With PET-MAD-S 1.6 (machine-learned potential), we obtain for Cd2SeTe (space group R-3m) (-1.2% biaxial strain in the (0001) plane) an atomic volume of 25.2 Å3/atom.
Calculations on L12 Rh$_{3}$Ta with MACE-MPA-0 (machine-learned potential) yield a softest optical mode frequency at q = 0 (negative if unstable) of 114.1 1/cm.